Calculated properties

Formula & Space group & System & Method & Surface energy [J/m2] \\
\hline
HfPdAgAl(110) surface & F$\bar{4}$3m & 13.6 Å thick & MS-PBEl & 1.5 \\
Sc$_5$Bi$_4$Se(110) surface & I4/mmm & 11.7 Å thick & MACE-MPA-0 (machine-learned potential) & 0.4 \\